Computed values

the gas-phase dissociative electron attachment e⁻ + TeMe(NHtBu) → TeMe + NHtBu⁻ was studied in B2GP-PLYP-D3(BJ)//ωB97X-D3(BJ) (remark: not checked against measurements), where its 0 K thermochemical limit for the reaction equals 1.30 eV.